Q: What does DFT (PBE) give for Mn2B (I4/mcm, No. 140) (remark: doubtful)?
A: The mean density of states in a window of roughly ±0.2 eV centred on E_F is 0.872 states/eV per atom.

Q: What does DFT (PBEsol) give for SrPdCdGa2 (P4/nmm) (remark: doubtful)?
A: The mean density of states in a window of roughly ±0.2 eV centred on E_F is 0.492 states/eV per atom.

Task: estimate the PW91 result for Zr2N (P42/mnm, No. 136).
Answer: mean density of states in a window of roughly ±0.2 eV centred on E_F 0.515 states/eV per atom

Q: What does PBE+D3(BJ)+SOC give for a (0001) film of Bi (about 8 Å thick, with Sn for the outermost Bi)?
A: The mean density of states in a window of roughly ±0.2 eV centred on E_F is 0.714 states/eV per atom.